Simulation summary

| compound | symmetry | functional | shear modulus μ [GPa] | modulus of elasticity [GPa] |
|---|---|---|---|---|
| Sn1 Ti6 Zn1 | P-6m2 | DFT (r2SCAN) | 43 | 115 |